DFT results

titanium molybdenum carbide (Ti3MoC4) (space group C2/m, no. 12) by DFT-PBEsol => enthalpy of formation -0.8 eV atom⁻¹
lead hafnium ruthenium oxide (Pb2HfRuO6) (space group I4/m, no. 87) by MACE-MPA-0 (machine-learned potential) => enthalpy of formation -1.9 eV atom⁻¹
intermetallic TaPtCu4 (space group F-43m, no. 216) by DFT-r2SCAN => enthalpy of formation -0.2 eV atom⁻¹
NdSBr (space group P21/c, no. 14) by TM (remark: doubtful: it includes the strain energy of another functional's geometry) => enthalpy of formation -2.3 eV atom⁻¹
wurtz-stannite Ag2HgGeS4 (space group Pmn21, no. 31) by DFT-PBEsol => enthalpy of formation -0.3 eV atom⁻¹
RhAuCu2 (space group P4/mmm) by PET-OMAD-S (machine-learned potential) => enthalpy of formation 0.0 eV atom⁻¹
Zr2Co2Sn (space group Cmmm) by r2SCAN+rVV10 => enthalpy of formation -0.4 eV atom⁻¹
calcium magnesium oxide (CaMg3O8) (space group R-3, no. 148) by DFT-r2SCAN => enthalpy of formation -2.0 eV atom⁻¹
vanadium iron sulfide (V2Fe3S4) (space group Cm, no. 8) by DFT-PBEsol => enthalpy of formation -0.7 eV atom⁻¹
L12 ZrPt3 by DFT-PBEsol => enthalpy of formation -1.1 eV atom⁻¹ [experiment: ZrPt3 (P63/mmc): formation enthalpy = -552 kJ/mol (298 K)]
Ti2VS4Te2 (space group C2/m, no. 12) by r2SCAN+D3(BJ) => enthalpy of formation -1.2 eV atom⁻¹
BiSb5SeTe8 (space group Cm) by r2SCAN+D3(BJ) => enthalpy of formation -0.2 eV atom⁻¹